DFT results

- O vacancy–N complex near the amorphous Al2O3/bixbyite In2O3(001) interface, 2.4 Å into the bixbyite In2O3 from interface 1: DFT-r2SCAN (remark: one site in one model; not checked against measurements) passivation reaction energy with respect to N2 molecules, with the Fermi level at midgap of bixbyite In2O3 (negative = exothermic) 3.08 eV, passivation reaction energy (negative if exothermic) from NH3, releasing 3/2 H2 (Fermi level at mid-gap of bixbyite In2O3) 4.07 eV
- oxygen-vacancy–nitrogen complex near the interface of an amorphous Al2O3 film on amorphous InGaZn4O7, 2.2 Å into the amorphous InGaZn4O7 from interface 1: DFT-HSE06 (remark: one site in one model; a lower structure may be missing; includes a wider rearrangement of the stack; not checked against measurements) passivation reaction energy referenced to N2 molecules, with the Fermi level at mid-gap of amorphous InGaZn4O7 (negative = exothermic) 1.90 eV, ΔE_pass for NH3 → passivated defect + 3/2 H2, EF at midgap of a-InGaZn4O7 (negative = exothermic) 3.01 eV
- an O vacancy with added N near the interface of amorphous SiO2 on amorphous InGaZnO4 (model 2), 1.3 Å into the amorphous InGaZnO4 from interface 2: DFT-r2SCAN (remark: one site in one model; a lower structure may be missing; includes a wider rearrangement of the stack; not checked against measurements) passivation reaction energy referenced to N2 molecules, with the Fermi level at mid-gap of amorphous InGaZnO4 (negative = exothermic) 2.30 eV, ΔE_pass for NH3 → passivated defect + 3/2 H2, EF at midgap of a-InGaZnO4 (negative = exothermic) 3.29 eV
- oxygen-vacancy–nitrogen complex near the interface of an amorphous Al2O3 film on amorphous InGaZnO4, 0.4 Å into the amorphous Al2O3 from interface 2: HISS (remark: one site in one model; includes a wider rearrangement of the stack; an unsure charge correction; a lower structure may be missing; not checked against measurements) passivation reaction energy referenced to N2 molecules, with the Fermi level at mid-gap of amorphous InGaZnO4 (negative = exothermic) 1.29 eV, ΔE_pass for NH3 → passivated defect + 3/2 H2, EF at midgap of a-InGaZnO4 (negative = exothermic) 2.52 eV
- oxygen-vacancy–nitrogen complex near the interface of an amorphous HfO2 film on amorphous InGaZn4O7, 1.0 Å into the amorphous HfO2 from interface 1: HISS (remark: one site in one model; the defect moves or rebonds away from this site; a lower structure may be missing; a nearby site is lower; a lower state of another sort isn't counted; includes a wider rearrangement of the stack; not checked against measurements) passivation reaction energy referenced to N2 molecules, with the Fermi level at mid-gap of amorphous InGaZn4O7 (negative = exothermic) 3.22 eV, ΔE_pass for NH3 → passivated defect + 3/2 H2, EF at midgap of a-InGaZn4O7 (negative = exothermic) 4.44 eV
- oxygen-vacancy–nitrogen complex near the interface of an amorphous Al2O3 film on amorphous InGa3Zn2O8, 2.6 Å into the amorphous InGa3Zn2O8 from interface 1: DFT-r2SCAN (remark: one site in one model; includes a wider rearrangement of the stack; a lower structure may be missing; not checked against measurements) passivation reaction energy referenced to N2 molecules, with the Fermi level at mid-gap of amorphous InGa3Zn2O8 (negative = exothermic) 1.69 eV, ΔE_pass for NH3 → passivated defect + 3/2 H2, EF at midgap of a-InGa3Zn2O8 (negative = exothermic) 2.68 eV
- oxygen-vacancy–nitrogen complex near the interface of an amorphous HfO2 film on amorphous InGa3Zn2O8, 1.0 Å into the amorphous HfO2 from interface 1: HISS (remark: one site in one model; includes a wider rearrangement of the stack; a lower structure may be missing; not checked against measurements) passivation reaction energy referenced to N2 molecules, with the Fermi level at mid-gap of amorphous InGa3Zn2O8 (negative = exothermic) 1.25 eV, ΔE_pass for NH3 → passivated defect + 3/2 H2, EF at midgap of a-InGa3Zn2O8 (negative = exothermic) 2.47 eV